At the hybrid DFT (HSE06) level, an indium substitutional on aluminum (InAl) (6-fold site) in mullite-type Bi$_{2}$Al$_{4}$O$_{9}$ (1 of 8 replaced) shows a lattice constant a of 7.828 Å, a lattice constant b of 8.229 Å, a lattice constant c of 5.835 Å, a mean distance from the doped site to its 6 nearest neighbours of 2.121 Å and a change in volume per atom of 4.970 %.
At the DFT (r2SCAN) level, a silicon substitutional on gallium (SiGa) in GaAl$_{5}$N$_{3}$P$_{3}$ in No. 156 (1 of 4 replaced) shows a lattice constant a of 3.468 Å, a lattice constant c of 17.18 Å, a mean distance from the doped site to its 4 nearest neighbours of 2.208 Å and a change in volume per atom of -0.387 %.